Crystal	System	Method	Remark	Result
unimolecular decomposition of BOF(g) to BO(g) and F(g)	-	r2SCAN-D4//ωB97X-D3(BJ)	not checked against measurements	D_0 6.76 eV
wurtzite BeO alloyed with Zn at 16.7% of the cation sites	fully relaxed, single Be40Zn8O48 SQS	r2SCAN+rVV10	-	average Born dynamical charge of Be transverse to the c axis 1.85 e; Z*_33(Be), mean, with axis 3 along c 1.90 e; average Born dynamical charge of Zn transverse to the c axis 1.90 e; Z*_33(Zn), mean, with axis 3 along c 2.03 e; average Born dynamical charge of O transverse to the c axis -1.86 e; Z*_33(O), mean, with axis 3 along c -1.92 e
amorphous In-Ga-Zn oxide (In:Ga:Zn = 4:1:1)	In atom (bonded to 5 O; to 4 O without the defect; 2.76 Å from the defect) at interstitial H (charge -1; as a hydroxyl; nearest metals In at 2.4 Å, In at 2.5 Å, In at 2.8 Å, In at 2.9 Å and In at 2.9 Å)	r2SCAN	not checked against measurements; a learned potential made the glass; it may ionize in a larger cell; metals trap two of the electrons, and in HSE06 such forms are almost never as stable as charge +1; includes a lasting rearrangement of the glass; without the cell's charged background, about 0.2 eV higher per unit of positive charge; with the core hole its sign may differ	initial-state contribution to the In 1s binding energy shift from the average over In atoms in the defect-free film 0.37 eV; In 1s binding energy shift without final-state effects, relative to the same atom in the absence of the defect -0.33 eV
gaseous Sn(NH2)3	name: triamidotin	r2SCAN-D4//ωB97X-D3(BJ)	not checked against measurements	ionization energy without geometry relaxation 7.33 eV; vertical first electron affinity 1.20 eV; adiabatic electron affinity EA_ad 1.84 eV; VDE of the anion 2.09 eV